With PBEsol, we obtain for NbO2F (Amm2) (remark: doubtful) an electron band mass of 0.46 m_0.

Calculations on ordered SnS0.5Se0.25Te0.25 (Pm) (-1% biaxial strain in the (100) plane) with LDA yield an electron band mass of 0.23 m_0.

With RPBE, we obtain for Ge3TiO8 (Cmmm) (remark: doubtful: the gap is so narrow that the bands may be inverted) an electron band mass of 0.19 m_0.

Calculations on MgPbSSe (R3m) with PBE yield an electron band mass of 0.28 m_0.

Calculations on ordered Hf0.25Zr0.25Ti0.5O2 (Amm2) with PBEsol (remark: doubtful) yield an electron band mass of 1.02 m_0.

With LDA, we obtain for Zr4Se3S5 (Cm) (remark: doubtful: the gap is so narrow that the bands may be inverted) an electron band mass of 0.48 m_0.

With PBE+D3(BJ), we obtain for GaAl2N3 (P3m1) an electron band mass of 0.25 m_0.

Calculations on VCl2 (C2/m) (-3% biaxial strain in the (001) plane) with PBE+D3(BJ) (remark: doubtful) yield an electron band mass of 1.59 m_0.

With PBEsol+D3(BJ), we obtain for cinnabar-type HgSe an electron band mass of 1.47 m_0. When HgSe (F-43m) is measured, the electron mass is 0.03 m_e (density-of-states).

With PBE, we obtain for GaAlNP (Cm) (-3% biaxial strain in the (010) plane) an electron band mass of 0.18 m_0.

Calculations on CaSi6N8 (Imm2) with PBEsol+D3(BJ) yield an electron band mass of 1.32 m_0.

With r2SCAN, we obtain for ordered Ge1.5Si1.5N4 (Imm2) (+1.5% biaxial strain in the (100) plane) an electron band mass of 0.37 m_0.